DFT results

At the r2SCAN meta-GGA level, Pd<sub>3</sub>NiGe<sub>4</sub> (#6) shows a density of electronic states g(E) within roughly 0.2 eV on either side of the Fermi level of 0.261 states/eV per atom.

According to vdW-DF, MnPTe3 (C2/m) has a magnetization M of 0.00 μ_B/atom.